| Crystal | Space group | Functional | Result |
|---|---|---|---|
| Ca2GeSiN4 | I-4 | an optimally tuned hybrid (PBE-based, with a spin-orbit correction) | computed direct–fundamental bandgap difference (optimally tuned hybrid functional) 0.00 eV |
| Tl3CoCl5 | I4/mcm | DFT (PBE) | site magnetic moment (max.) 2.35 μB; magnetization 0.00 T; energy by which FM order is favored over the best competing order -2 meV per magnetic atom |
| Bi2Al4O9 | Pbam | HSE06 hybrid DFT | net magnetic moment μ 0.00 μB per atom |
| RbAu (rubidium auride) | F-43m | DFT (PBE) | net magnetic moment μ 0.00 μB per atom |